Simulation summary

With PET-OMAD-S (machine-learned potential), we obtain for W2GaAlY2O12 [P-3] a lowest optical phonon frequency at Γ (imaginary shown as negative) of 118.9 cm-1.
Calculations on magnesium zinc arsenide (MgZn2As2) [P-3m1] with GGA-PBEsol yield a lowest optical phonon frequency at Γ (imaginary shown as negative) of 71.95 cm-1.
Calculations on Ca4AsSbO [I4mm] with MACE-MPA-0 (machine-learned potential) yield a lowest optical phonon frequency at Γ (imaginary shown as negative) of 77.34 cm-1.
With r²SCAN, we obtain for hafnium ruthenium germanide (HfRu2Ge) [P4/mmm] a lowest optical phonon frequency at Γ (imaginary shown as negative) of 106.6 cm-1, a directionally averaged linear coefficient of thermal expansion (CTE) at 300 K of 7.914 ppm/°C and a mode-averaged Grüneisen parameter at T = 300 K of 2.094.
With r2SCAN+D3(BJ), we obtain for LaH2I [P-3m1] (+3.6% shear strain between [11-20] and [0001]) a lowest optical phonon frequency at Γ (imaginary shown as negative) of 33.22 cm-1.
With PET-OMat-S (machine-learned potential), we obtain for Co2RhAl3 [Cmmm] a lowest optical phonon frequency at Γ (imaginary shown as negative) of 140.8 cm-1.
With HSE, we obtain for intermetallic WAl5 [R32] (+3.6% axial strain in the [1-100] direction) a lowest optical phonon frequency at Γ (imaginary shown as negative) of 143.4 cm-1.
With PET-MAD-S 1.6 (machine-learned potential), we obtain for Zn2SeTe [P3m1] (pressurized to 0.5 GPa) a lowest optical phonon frequency at Γ (imaginary shown as negative) of 29.76 cm-1.